DFT results

r²SCAN+rVV10 predicts that a-Al$_{19}$Nb$_{15}$O$_{66}$ (remark: a learned potential made the glass) has a density of 3.99 g/cm³.
r²SCAN+rVV10 gives a-Si$_{22.9}$Zr$_{6.2}$Al$_{5.1}$O$_{65.8}$ (remark: a learned potential made the glass) a density of 2.79 g/cm³.
r²SCAN+rVV10 predicts that a-Ta$_{23.6}$Ti$_{3.3}$Lu$_3$O$_{70.1}$ (remark: a learned potential made the glass) has a density of 7.485 g/cm³, a Young's modulus of 101.985 GPa, a mean coordination of the cations of 5.749, a mean bond length of 1.998 Å and a formation energy of -3.124 eV/atom.
r²SCAN+rVV10 predicts that a-Si$_{29.7}$Mg$_{11.5}$O$_{34.7}$N$_{24.1}$ (remark: a learned potential made the glass) has a density of 2.848 g/cm³, a Young's modulus of 146.417 GPa, a mean coordination of the cations of 4.211, a mean bond length of 1.804 Å and a formation energy of -2.162 eV/atom.